5-layer stack of InSe in AbbA BccB AbbA CaaC AbbA stacking, sites lettered from the bottom, anions in capitals by LDA (remark: not checked against measurements) => lattice constant (fixed at the lone layer's) 3.951 Å, electrostatic potential step (vacuum above minus below) -2.8 mV, out-of-plane 2D polarization (positive upward) -0.025 pC/m
a 6-layer stack of WS2 in AbA BcB AbA CaC BcB CaC stacking, sites lettered from the bottom, anions in capitals by rev-vdW-DF2 (remark: not checked against measurements) => lattice constant (fixed at the lone layer's) 3.170 Å, electrostatic potential step (vacuum above minus below) 61.1 mV, out-of-plane 2D polarization (positive upward) 0.541 pC/m
a CuInP2S6-type monolayer of AgGaP2Se6, relaxed from a polar start by GGA-PBEsol (remark: not checked against measurements; it has no polar well) => lattice constant 6.324 Å, thickness between its outer atomic planes 3.42 Å, electrostatic potential step (vacuum above minus below) 0.000 V
bilayer of GaSe-type Ga2SSe (Se-Ga-Ga-S from the bottom) on GaSe-type Ga2SSe (S-Ga-Ga-Se from the bottom) sliding from AbbA BaaB to AbbA CbbC stacking, sites lettered from the bottom, anions in capitals by LDA (remark: not checked against measurements) => lattice constant (fixed at the lone layer's) 3.620 Å, sliding barrier (out of AbbA BaaB stacking) 15.40 meV per unit cell, sliding barrier per area (out of AbbA BaaB stacking) 1.357 meV/Å², sliding barrier (out of AbbA CbbC stacking) 8.85 meV per unit cell, peak interlayer shear stress (out of AbbA BaaB stacking) 290 MPa
parallel bilayer GaS sliding from the AbbA BccB to the AbbA CaaC configuration, under a vertical pressure of 2 GPa, sites lettered from the bottom, anions in capitals by optB86b-vdW (remark: not checked against measurements) => lattice constant (fixed at the lone layer's) 3.592 Å, change in the electrostatic potential step (vacuum above minus below) 56.1 mV, switchable 2D polarization (half the magnitude of the change in the vertical dipole per area) 0.248 pC/m, peak interlayer shear stress 620 MPa, 2D elastic constant C11 of one layer 86.4 N/m, 2D elastic constant C12 of one layer 20.1 N/m
two-layer MoSSe stack with atomic planes Se, Mo, S, S, Mo, Se from bottom to top, under interlayer sliding from AbA BcB into AbA CaC stacking, at -4% biaxial strain, sites lettered from the bottom, anions in capitals by r2SCAN+rVV10 (remark: not checked against measurements) => lattice constant (fixed at the lone layer's with this strain) 3.106 Å, magnitude of the electrostatic potential step across a lone MoSSe layer on this lattice 0.776 V, change in the electrostatic potential step (vacuum above minus below) 108.9 mV, switchable 2D polarization (half the magnitude of the change in the vertical dipole per area) 0.482 pC/m, interlayer binding energy 22.61 meV/Å², sliding barrier 13.54 meV per unit cell
bilayer of H-MoSTe (S-Mo-Te from the bottom) sliding from AbA BcB to AbA CaC stacking, sites lettered from the bottom, anions in capitals by r2SCAN+rVV10 => lattice constant (fixed at the lone layer's) 3.350 Å
a CuInP2S6-type monolayer of CuYP2Se6, relaxed from a polar start, dipole pointing up by LDA (remark: not checked against measurements; another form is lower than the polar one) => lattice constant 6.367 Å, thickness between its outer atomic planes 3.46 Å, out-of-plane 2D polarization (positive upward) 1.97 pC/m, electrostatic potential step (vacuum above minus below) 0.223 V
parallel bilayer of MgI2 along the sliding pathway from AbC/AbC to AbC/BcA stacking, sites lettered from the bottom, anions in capitals by r2SCAN+rVV10 => lattice constant (fixed at the lone layer's) 4.153 Å
bilayer of GaSe-type GaInS2 (S-Ga-In-S from the bottom) on SnSe2 sliding from AbC AbbA to AbC BccB stacking, sites lettered from the bottom, anions in capitals, strained to a common lattice by optB86b-vdW (remark: not checked against measurements) => lattice constant 3.774 Å, change in the electrostatic potential step (vacuum above minus below) 10.9 mV, switchable 2D polarization (half the magnitude of the change in the vertical dipole per area) 0.048 pC/m
bilayer of α-In2Se3-type Al2Te3 (fourfold side down) on α-In2Se3-type Al2Te3 (fourfold side up) sliding from AcBbA BcCaB to AcBbA CaAbC stacking, sites lettered from the bottom, anions in capitals by r2SCAN+rVV10 (remark: not checked against measurements) => lattice constant (fixed at the lone layer's) 4.085 Å, magnitude of the electrostatic potential step across a lone α-In2Se3-type Al2Te3 layer on this lattice 1.431 V, change in the electrostatic potential step (vacuum above minus below) 24.0 mV, switchable 2D polarization (half the magnitude of the change in the vertical dipole per area) 0.106 pC/m, interlayer binding energy 14.62 meV/Å², peak interlayer shear stress 254 MPa
a bilayer of WSiGeN4 (N-Si-N-W-N-Ge-N from the bottom) on WSiGeN4 (N-Ge-N-W-N-Si-N from the bottom) sliding from AbBcBbA BcCaCcB to AbBcBbA CaAbAaC stacking, sites lettered from the bottom, anions in capitals by r2SCAN+rVV10 (remark: not checked against measurements) => lattice constant (fixed at the lone layer's) 2.945 Å, magnitude of the electrostatic potential step across a lone WSiGeN4 layer on this lattice 0.501 V, change in the electrostatic potential step (vacuum above minus below) -315.2 mV, switchable 2D polarization (half the magnitude of the change in the vertical dipole per area) 1.395 pC/m, interlayer binding energy 27.40 meV/Å², sliding barrier 14.50 meV per unit cell
ZrSSe/HfSe2 van der Waals bilayer sliding from AbC AbC to AbC BcA stacking, upper ZrSSe layer with S facing HfSe2, Se facing vacuum and Zr in between, sites lettered from the bottom, anions in capitals, strained to a common lattice by LDA (remark: not checked against measurements) => lattice constant 3.666 Å
a bilayer of α-In2Se3-type Ga2Te3 (fourfold side down) on α-In2Se3-type Ga2Te3 (fourfold side up) sliding from AcBbA BcCaB to AcBbA CaAbC stacking, sites lettered from the bottom, anions in capitals by optB86b-vdW (remark: not checked against measurements; a layer's own planes slip at some shifts, so it may keep its form only by symmetry) => lattice constant (fixed at the lone layer's) 4.109 Å
a bilayer of α-In2Se3-type Al2Se3 (fourfold side down) sliding from AbBcA BaAcB to AbBcA CbBaC stacking, sites lettered from the bottom, anions in capitals by optB86b-vdW (remark: not checked against measurements) => lattice constant (fixed at the lone layer's) 3.761 Å
5-layer stack of H-MoTe2 in AbA BcB AbA BcB CaC stacking, sites lettered from the bottom, anions in capitals by rev-vdW-DF2 (remark: not checked against measurements) => lattice constant (fixed at the lone layer's) 3.523 Å, electrostatic potential step (vacuum above minus below) -117.2 mV, out-of-plane 2D polarization (positive upward) -1.038 pC/m